First-principles data

Compound & Symmetry & Theory & Remark & Magnetic moment [μ_B/atom] \\
\hline
AuNaSb & No. 216 & r2SCAN & - & 0.0 \\
AlReSi & No. 129 & r²SCAN+rVV10 & - & 0.0 \\
Ir$_{4}$YYb & No. 216 & r2SCAN & - & 0.0 \\
elpasolite cesium sodium scandium chloride & - & r²SCAN+rVV10 & - & 0.0 \\
BaLi$_{4}$Zn & No. 164 & r2SCAN & - & 0.0 \\
AuHfSn & No. 186 & r2SCAN & - & 0.0 \\
Te$_{2}$Tm & No. 129 & r²SCAN+rVV10 & 4f moments left out & 0.0 \\
ClO$_{4}$Ta & No. 4 & PBEsol & - & 0.0 \\
MnFeO4 & Cmmm & r2SCAN & the magnetic order is undecided & 0.2 \\
Ge$_{3}$Sc$_{2}$Y$_{3}$ & No. 8 & r2SCAN & - & 0.1 \\
Re2BeAlSi2 & Amm2 & r2SCAN & the magnetic order is undecided & 0.0 \\
BF$_{5}$Hg$_{4}$ & No. 8 & optB86b-vdW & - & 0.0 \\
TlRh3Te2 & P6/mmm & r2SCAN & the magnetic order is undecided & 0.1 \\
GePtZr & No. 62 & r²SCAN+D4 & - & 0.0 \\
Hf$_{2}$LiN$_{3}$ & No. 71 & r2SCAN & - & 0.0 \\
Ga3Al & Pm-3m & r2SCAN & - & 0.0 \\
As$_{2}$BRb$_{3}$ & No. 15 & r²SCAN+rVV10 & - & 0.0 \\
PS$_{2}$SiZr$_{2}$ & No. 115 & r²SCAN+rVV10 & - & 0.0 \\
Ba2Sr3Ge3 & I4cm & r2SCAN & - & 0.0 \\
NaPdN & P4/mmm & r²SCAN+rVV10 & - & 0.0 \\
Ag4SeS & P21/m & HSE06 & - & 0.0 \\
GaLi$_{2}$Pt & No. 216 & r2SCAN & - & 0.0 \\
F$_{8}$Ge$_{3}$ & No. 12 & r2SCAN & - & 0.0 \\
lithium aluminum chloride & No. 31 & r²SCAN+rVV10 & - & 0.0 \\